Calculated properties

[r2SCAN + T-matrix and Boltzmann transport] bixbyite diindium trioxide, Cu_i, charge +1, no free-carrier scattering (remark: this method missed its lab check on dopants that give free carriers; the defect's scattering is probably a little low; rough, as it's largely extrapolated to long waves; rough, as an atom is too loosely held to be harmonic): lattice thermal conductivity at 300 K (1e21 defects/cm³) = 3.23 W/(m K)
[HSE06 (partly with r2SCAN force constants) + T-matrix and Boltzmann transport] gallium mononitride (GaN), Si_N, charge -1, no free-carrier scattering, 1e20 defects/cm³ (remark: the same calculation in r2SCAN missed its lab check on dopants that give free carriers; the defect's scattering is probably a little low; the change in the bonds probably reaches beyond the atoms calculated): lattice thermal conductivity at 300 K (perpendicular to c) = 130 W/(m K), lattice thermal conductivity at 300 K (along c) = 128 W/(m K)
[PBEsol (partly with r2SCAN force constants) + T-matrix and Boltzmann transport] alpha-Al2O3 [R-3c], Pt on Al's site, charge +1, no free-carrier scattering, 1e20 defects/cm³ (remark: the same calculation in r2SCAN missed its lab check on dopants that give free carriers; the defect's scattering is probably a little low): lattice thermal conductivity at 300 K (perpendicular to c) = 24.0 W/(m K), lattice thermal conductivity at 300 K (along c) = 24.2 W/(m K)
[r2SCAN + T-matrix and Boltzmann transport] wurtzite AlN [P63mc], interstitial P, charge -1, no free-carrier scattering, averaged over directions (remark: this method missed its lab check on dopants that give free carriers; the defect's scattering is probably a little low): lattice thermal conductivity at 300 K (1e17 defects/cm³) = 341 W/(m K), lattice thermal conductivity at 300 K (1e18 defects/cm³) = 319 W/(m K), lattice thermal conductivity at 300 K (1e19 defects/cm³) = 226 W/(m K), lattice thermal conductivity at 300 K (1e20 defects/cm³) = 87.7 W/(m K)